DFT results

compound	system	method	remark	difference in vacuum energy level, positively poled face minus negatively poled face [eV]
unsupported 8-cation-layer (101) slab cleaved from ferroelectric o-ZrO2 (Pca21)	P ∥ c, 1 × (3 O → 2 N) on each face per 37 Å² cell, ± faces defined by the as-cut P	PBEsol on r²SCAN+rVV10 geometries	not checked against measurements; the film left that phase as it relaxed, and what it became depends on the search	0.01